First-principles data

CdZnSe2 [P-4m2], +1% biaxial strain in the (001) plane | DFT-r2SCAN | strain perpendicular to the (001) plane: -1.335 %
Zn3In2Si3N8 [No. 6], -0.5% uniaxial strain along [100] | DFT-PBEsol | distance from N to its farthest first-shell neighbor: 2.079 angstrom | average Poisson strain: 0.127 %